At the PBEsol level, the (010) facet of TlFeBr3 in Pnma, orthorhombic (7.6 Å slab) shows a maximum local spin moment of 3.339 μ_B.
At the HSE06 level, Cs4IrS2O2 in P-1, triclinic shows a maximum local spin moment of 0.463 μ_B.
At the r²SCAN+rVV10 level, Cs2MoOBr5 in I4mm shows a maximum local spin moment of 0.474 μ_B.
At the r²SCAN+rVV10 level, Ruddlesden-Popper K3Ni2F7 (remark: not the ground state) shows a maximum local spin moment of 1.770 μ_B.
According to LDA, a (0001) film of VSn2 (about 7 Å thick, with lead in place of the outermost tin) has a maximum local spin moment of 2.033 μ_B.
At the r²SCAN level, the (11-20) facet of TiIr2RhAl4 in R-3m, rhombohedral (8.5 Å slab) (remark: not the ground state; doubtful) shows a maximum local spin moment of 0.313 μ_B.
At the HISS level, Ba2PrSbO6 in R-3, rhombohedral shows a maximum local spin moment of 1.886 μ_B.
According to HSE06, Cu2NiGeS4 in Fmm2, orthorhombic (remark: doubtful) has a maximum local spin moment of 1.420 μ_B.
At the HSE03 level, a (001) film of Tm (about 8 Å thick, with La for the outermost Tm) shows a maximum local spin moment of 2.033 μ_B.
At the MGGAC level, BaPbFeNbO6 in F-43m, cubic shows a maximum local spin moment of 4.208 μ_B.
At the r²SCAN+rVV10 level, Sr2RuTlO6 in C2/m, monoclinic (remark: not the ground state) shows a maximum local spin moment of 1.788 μ_B.
According to r²SCAN, the (10-10) surface of TiMn2O6 in P-31m (8.3 Å film) (remark: not the ground state) has a maximum local spin moment of 2.509 μ_B.
According to r²SCAN+rVV10, a neutral F vacancy (site 2 of 3) in Li2MoOF5 in Cm (27-atom cell) (remark: doubtful: differences from other cells or methods may come from unequal k-meshes, smearings or other settings) has a maximum local spin moment of 0.919 μ_B.
At the LMBJ level, a Mg_{Ge} center in pyrite-type GeN2 (Mg doping level: 25%) shows a maximum local spin moment of 0.251 μ_B.
According to BEEF-vdW, a sheet of CdMn2Br6 in P-31m, trigonal (thickness 1 layer) has a maximum local spin moment of 4.455 μ_B.
At the PBEsol level, NaGdSe2 in R-3m, rhombohedral shows a maximum local spin moment of 6.936 μ_B.
At the HSE06 level, LaFeCoAsN in Cmc21, orthorhombic (remark: doubtful) shows a maximum local spin moment of 2.994 μ_B.
According to r²SCAN, BiRuF6 in R-3 has a maximum local spin moment of 0.733 μ_B.
At the r²SCAN level, the (110) facet of Cs2MnCl6 in Fm-3m, cubic (7.2 Å slab) shows a maximum local spin moment of 2.991 μ_B.
At the PBEsol+U level, the (10-10) facet of CmCl3 in P63/m, hexagonal (6.4 Å slab) shows a maximum local spin moment of 6.731 μ_B.
According to PBEsol, cotunnite-type EuCl2 has a maximum local spin moment of 6.881 μ_B.
According to PBEsol, NiSO4 in Cmcm, orthorhombic (remark: not the ground state) has a maximum local spin moment of 1.626 μ_B. As measured, it has an ordered moment of 2.1 μB (orthorhombic, for Ni, 4.2 K).
According to AK13, RuAgF6 in P-31c, trigonal has a maximum local spin moment of 2.169 μ_B.
At the PBEsol level, the (100) facet of Gd2Te3 in Pnma, orthorhombic (17.9 Å slab) shows a maximum local spin moment of 6.972 μ_B.